First-principles data

With DFT (PBEsol), we obtain for a tetragonal Ba2Au(100) slab in I4/mcm (d_slab = 15.7 Å) an electron work function of 2.3 eV.

With hybrid DFT (HSE06), we obtain for Ti(Zr) (7-fold site) in tetragonal Zr5Te4 in I4/m (1 out of 15) (remark: doubtful: it includes the strain energy of another functional's geometry) a ΔE_sub of 0.6 eV.

Calculations on S(O) (next to 1 Bi and 2 Mg) in monoclinic MgBi2O4 in C2/m (1 out of 16) with hybrid DFT (HSE06) yield a length of lattice vector a of 10.77 angstrom, a lattice parameter b of 3.463 angstrom, a c of 6.725 angstrom, a mean dopant–neighbour distance over the 3 closest atoms of 2.634 angstrom and an atomic volume change ΔΩ/Ω0 of 4.185 %.

Calculations on Te(In) (site 1 of 2) in indium vanadate-I (doped with 25% tellurium) with DFT (r2SCAN) yield a total spin moment ms of the cell of 1 μB and a largest atomic spin magnetic moment of 0.175 μB.

Calculations on Ga(Sn) (6-fold site) in trigonal Nb10Sn7 in P-31m (1 out of 14) with DFT (r2SCAN) yield a density of states within about 0.4 eV of the Fermi energy of 0.573 states/eV per atom.

Calculations on neutral In(Zn) in tetragonal La2ZnIn in P4/mmm (relative to the pure elements, supercell of 32 atoms) with DFT (r2SCAN) yield a defect formation energy of -0.5 eV.

With DFT (r2SCAN), we obtain for Ti(Bi) in tetragonal Cu2BiInSe4 in I-42m (1 out of 4) a total spin moment ms of the cell of 1 μB and a largest atomic spin magnetic moment of 0.891 μB.

With optB88-vdW, we obtain for a monoclinic PdPtAs4(001) slab in P21/c (d_slab = 9.0 Å) a theoretical electronic band gap of 0.0 eV.